Computed values

PtNiZn2, (110)-cut slab, thickness ≈ 9 Å, indexed as {101} in the underlying tetragonal cell, Pd substituted for the outermost Ni; PBE; vacuum work function 4.80 eV
ordered Ge2Sn0.5Si0.5N4 in No. 160; PBEsol; formation energy from the elements -0.14 eV atom⁻¹